Simulation summary

alpha-Al2O3 in R-3c, interstitial Ta, charge +2, spin 1/2, about Ci symmetry, nucleus: Al with 6 O at 1.82 to 2.02 Å, 3.71 Å from the atom with the most spin, mean of 4 alike by r2SCAN on HSE06 geometries (remark: this charge is never the stable one) -> aluminum-27 nuclear quadrupole coupling eQV_zz/h -3.12 MHz, atomic spin population (Voronoi partitioning) 0.003 electrons
wurtzite AlN, complex formed by a N vacancy and a Ge atom occupying an Al lattice site (V_N–Ge_Al), charge -1, spin 1/2, about Cs symmetry, nucleus: Al with 3 N at 1.94 to 1.98 Å, with the most spin by r2SCAN on HSE06 geometries (remark: this charge is never the stable one) -> aluminum-27 nuclear quadrupole coupling eQV_zz/h 5.33 MHz, atomic spin population (Voronoi partitioning) 0.201 electrons